DFT results

* CuAl4 (I4/mmm), Ge substituting for Al (next to 8 Al and 4 Cu), 12.5% Ge: r2SCAN density of states N(E) averaged over approximately EF ± 0.4 eV 0.326 states/eV per atom
* orthorhombic Sr2Rh5Ge4 (Fmmm, no. 69), antimony substituting for germanium (Sb_{Ge}), 1 in 12: r2SCAN density of states N(E) averaged over approximately EF ± 0.4 eV 0.360 states/eV per atom
* AuBiTe (P213), (001) surface, 3.4 Å film: PBEsol theoretical direct band gap 0.965 eV
* Ti2Cu3Al (P63/mmc), (10-10) surface, 4.3 Å film: r2SCAN net spin moment 0.6 μB/atom
* triclinic CoBiAsO5 (P-1, no. 2), neutral lithium at an interstitial site (Li_{i}), 32-atom cell: mBEEF total spin magnetic moment of the cell 11 μB, maximum atom-resolved spin moment 2.677 μB
* tetragonal Sr2Zr2Sb2OF2 (I4/mmm, no. 139), (100) slab, 6.5 Å film: HSE06 work function φ 3.0 eV
* trigonal MoRhCo2 (P3m1, no. 156), (11-20) slab, 5.3 Å film: r2SCAN+rVV10 net spin moment 1.0 μB/atom
* monoclinic Pb3SSe2 (P2_1/m, no. 11), (100) slab, 14.8 Å film: SevenNet-0 (machine-learned potential) specific surface energy 0.2 J/m²